Calculated properties

According to GAM, rhombohedral ordered Ga0.75Al0.25As0.75Sb0.25 [R3m] (strained +1.2% in shear between [0001] and [1-100]) (remark: without LO-TO splitting) has a top optical phonon of 313 cm-1.